Simulation summary

- NNbO (C2/m): GGA-PBEsol low-frequency dielectric constant 58.1
- Mg₂InN (magnesium indium nitride) (R-3m): GGA-PBEsol (remark: without LO-TO splitting) ω_max(Γ) 489 cm^-1
- intermetallic Ta₂Tl (I4/mmm): GGA-PBEsol density of electronic states g(E) within roughly 0.2 eV on either side of the Fermi level 0.710 states/eV per atom, average band velocity magnitude at EF 3.936 10⁵ m/s
- MoNbS2Se2 (P-6m2): HSE06+D3(BJ) density of electronic states g(E) within roughly 0.2 eV on either side of the Fermi level 0.385 states/eV per atom
- Zr₃B₄ (zirconium boride) (Immm), at the lattice parameters of Nb₃B₄: HSE density of electronic states g(E) within roughly 0.2 eV on either side of the Fermi level 0.334 states/eV per atom
- BaSrFe₂O₆ (barium strontium iron oxide) (Fm-3m): SCAN+rVV10 formation enthalpy -2.35 eV atom⁻¹
- Hg₅MgSe₄Te₂ (P31m): AM05 average volume per atom 30.0 Å3/atom
- Ca₃Nb₂O₈ (calcium niobium oxide) (R-3m): r2SCAN+rVV10 CBM effective mass 0.47 m0